At the RPA+rSE@PBEsol//r²SCAN+rVV10 level, InMe3 adsorbed on bare monoclinic HfO2(-111) (intact molecule, surface coverage 0.76 nm^-2) (remark: not checked against measurements) shows an adsorption energy (negative if bound) of -1.53 eV.

According to scalar-relativistic r²SCAN, a two-atom system of uncharged Si and Cr in free space (lowest electronic state found, unrestricted calculation) has a ⟨S²⟩ value at R = 0.15 Å of 0.00, a ⟨S²⟩ value at R = 0.2 Å of 0.00, a ⟨S²⟩ value at R = 0.25 Å of 0.00, a ⟨S²⟩ value at R = 0.3 Å of 2.01, a ⟨S²⟩ value at R = 0.35 Å of 0.00 and a ⟨S²⟩ value at R = 0.4 Å of 0.00.

At the r²SCAN+rVV10//rev-vdW-DF2 level, the dissociation of adsorbed AlCl4 into adsorbed AlCl3 and Cl on the Al/Ir-terminated IrAl(110) surface (remark: this method puts whole depositions too far uphill) shows a ΔE of reaction with adsorbates at infinite separation of -0.54 eV.

At the HISS level, the gallium–hydrogen complex (Ga_Si–H_i) in quartz (silica) (space group P3221, #154) (total magnetic moment 1 μB for q = -1 and 0 μB for q = -2, metastable configuration at q = -2) (remark: it has rearranged away from the named sites; one charge is never the lowest (negative U); the pair isn't bound at some charges; such barriers missed their lab check, and real ones can be far lower) shows a classical electron capture barrier at charge -1 from the configuration coordinate diagram of 0.12 eV and a Marcus activation energy for electron capture by the defect in charge state -1 of 0.07 eV.

According to LAK + Landauer transport, S at the Σ9 (221)[1-10] symmetric tilt grain boundary in fcc Ir (substituting for Ir, 2.25 solute atoms per nm²) (remark: the same calculation in r2SCAN missed its lab check on pure metals' clean boundaries; may not be converged) has an increase in resistance-area product over the clean boundary of 0.068 fΩ m², an area-specific resistance of 0.742 fΩ m², a ⟨R⟩, average electron reflection probability of 58.9 % and a specific Landauer conductance (per unit area) of 0.7933 ×10¹⁵ S/m².

At the LAK + Boltzmann transport with a constant relaxation time level, YMo6Se8 (space group R-3, #148) (crystal structure from r2SCAN) (remark: the same calculation in r2SCAN missed its lab check on Hall coefficients for a constant mean free path; the mean Hall coefficient's sign depends on the scattering that is assumed; so anisotropic that a polycrystal's value can lie far from the mean) shows a weak-field ordinary Hall coefficient at 295 K with the magnetic field along the a axis of 13.6 ×10⁻¹⁰ m³/C, an ordinary weak-field Hall coefficient at 295 K with the field along the c axis (negative for electron-like carriers) of -29.1 ×10⁻¹⁰ m³/C and a directional mean of the ordinary Hall coefficient for ωcτ ≪ 1 at 295 K (RH < 0 for electrons) of -0.623 ×10⁻¹⁰ m³/C.

At the ωB97X-D3(BJ) level, gaseous Ru(C6H6)(C4H6)⁺ (doublet, cation of: (benzene)(butadiene)ruthenium) shows a Ru partial atomic charge (Hirshfeld) of 0.42 e, a Hirshfeld charge on the benzene ligand of 0.42 e, a Hirshfeld charge on the butadiene ligand of 0.16 e, a Ru Hirshfeld spin population of 0.69, a Hirshfeld spin population on the benzene ligand of 0.10 and a Hirshfeld spin population on the butadiene ligand of 0.21.

At the ωB97X-D3(BJ) level, the gas-phase reaction Hf(CH3)2Cp2 + Si(OH)(NH2)3 → Hf(OSi(NH2)3)(CH3)2Cp + CpH (second reactant: a molecular model of a silanol on nitride; surface modeled: silicon nitride) shows a first reactant's reacting Hf–C bond length of 2.50 Å, a BO_Mayer(Hf–C) of the reacting bond in reactant 1 of 1.67, an atomic charge of Hf in the first reactant from Hirshfeld population analysis of 0.53 e, a H–O interatomic distance for the bond undergoing reaction in the second reactant of 0.96 Å and a Mayer bond order of the reacting H-O bond in the second reactant of 0.94.

According to transition-state theory on optB88-vdW//r²SCAN+rVV10, bis(ethylcyclopentadienyl)ruthenium adsorbed on a full inhibitor layer of pivalic acid (bound by tBuCOOH → C5H9O2* + ½ H2; 3.8 per nm²) on bare Ru(0001) (1.57 nm² cell, gas at 10 Pa) (remark: not checked against measurements; with estimated vibrations) has a lg θeq for molecular adsorption at 250 °C, with no reactions considered of -7.0.

According to HSE06 on r²SCAN geometries, an In atom (neighbours O at 2.08, 2.08, 2.09, 2.12 and 2.28 Å; nearest metal Ga at 3.00 Å; 2.53 Å from the defect) at an O vacancy holding two H (charge +1; as two H on metals; the missing O was bonded to 3 In and 1 Zn; nearest metals Zn at 1.7 Å, In at 2.3 Å, In at 2.3 Å, In at 2.5 Å and Zn at 3.0 Å) in amorphous InGaZnO4 (remark: a learned potential made the glass; the structure isn't a minimum in HSE06; this form is never the stable one in HSE06) has a spin-up minus spin-down s-electron count in the atomic PAW sphere of -0.001 electrons, a p-orbital spin population in the atom's PAW sphere of 0.000 electrons and a d-orbital spin population in the atom's PAW sphere of 0.001 electrons.

According to HSE06 on r²SCAN geometries, an O atom (bonded to 3 In and 1 Zn; 2.00 Å from the defect) at an O vacancy (charge +2; the missing O was bonded to 3 In and 1 Zn; nearest metals In at 2.1 Å, In at 2.2 Å, Zn at 2.3 Å, In at 2.7 Å and Zn at 3.2 Å) in amorphous indium zinc oxide with an atomic In:Zn ratio of 2:1 (remark: such values missed their lab check; a learned potential made the glass; includes a lasting rearrangement of the glass) has a NQCC C_Q for ¹⁷O of -1.58 MHz.

At the PBE0-D3(BJ)/SMD//B3LYP-D4 with 12 explicit outer waters level, [Co(H2O)6]³⁺(aq) + H3SiO4⁻(aq) ⇌ [Co(H3SiO4)(H2O)5]²⁺(aq) + H2O (ligand, in any protonation state: silicate) (remark: the same calculation in ωB97M-V/SMD missed its lab check; the method's mean absolute error on like measurements is 2.2 log units) shows a common logarithm of the equilibrium binding constant at 25 °C of 6.0.